Simulation summary

| crystal | symmetry | system | functional | remark | formation enthalpy [eV] |
|---|---|---|---|---|---|
| Zr3C2Sn MAX phase | - | V_Zr[0] defect (6-fold site), 36-atom supercell, referenced to the pure elements | SG4 | doubtful: it includes the strain energy of another functional's geometry | 7.85 |
| InNiRh2B | P4/mmm, No. 123 | In_Rh[0] defect, 30-atom supercell, referenced to the pure elements | DFT-r2SCAN | - | 3.09 |
| ZnCd4Mg2Se7 | R3m, No. 160 | V_Mg[0] defect (site 2 of 2), 42-atom supercell, referenced to the pure elements | MACE-MPA-0 (machine-learned potential) | - | 3.70 |
| Al2GaFe5 | I4/mmm, No. 139 | V_Fe[0] defect (next to 8 Fe), 32-atom supercell, referenced to the pure elements | PET-OMat-S (machine-learned potential) | - | 1.61 |
| GaIn5P5As | Pmm2, No. 25 | V_P[0] defect (site 3 of 5), 24-atom supercell, referenced to the pure elements | DFT-r2SCAN | doubtful | 2.65 |
| Nb3TiZr2N6 | P3m1, No. 156 | V_N[0] defect (site 1 of 6), 48-atom supercell, referenced to the pure elements | PET-OMAD-S (machine-learned potential) | - | 2.90 |
| TiRhCuAl | F-43m | neutral Cu vacancy, 32-atom cell, from the pure elements | DFT-PBEsol | - | 0.73 |
| NbTi3O8 | Pmm2 | neutral Nb-on-Ti antisite (site 1 of 3), 24-atom cell, from the pure elements | r²SCAN+SOC | doubtful: it includes the strain energy of another functional's geometry | 2.32 |
| In4AgAu15 | P4/mmm, No. 123 | Au_In[0] defect (site 1 of 2), 40-atom supercell, referenced to the pure elements | DFT-PBEsol | - | 0.41 |
| MnFe3Ni4 | P2/m | neutral Ni vacancy (next to 4 Fe, 4 Mn and 4 Ni), 32-atom cell, from the pure elements | DFT-PBEsol | - | 2.38 |
| Al2GaInSb4 | Amm2, No. 38 | Cu_i[0] defect, 32-atom supercell, referenced to the pure elements | DFT (LDA) | doubtful: it includes the strain energy of another functional's geometry | 1.42 |
| In5CoYb | P4/mmm, No. 123 | V_Co[0] defect, 28-atom supercell, referenced to the pure elements | MACE-MPA-0 (machine-learned potential) | - | 0.40 |
| Zn8S4Se3Te | Pmm2, No. 25 | S_Se[0] defect (site 2 of 2), 32-atom supercell, referenced to the pure elements | DFT (LDA) | doubtful: it includes the strain energy of another functional's geometry | -0.36 |
| Nb2TiZnO8 | P2, No. 3 | V_O[0] defect (site 2 of 4), 24-atom supercell, referenced to the pure elements | DFT-PBEsol | - | 5.45 |
| La5P4Sb | C2/m | neutral P vacancy (site 1 of 2), 30-atom cell, from the pure elements | DFT-HSE06 | doubtful: it includes the strain energy of another functional's geometry | 3.28 |
| Pt4Zr3Sb4 | I-42m, No. 121 | Sb_Zr[0] defect (site 1 of 2), 33-atom supercell, referenced to the pure elements | rev-vdW-DF2 | doubtful: it includes the strain energy of another functional's geometry | 3.30 |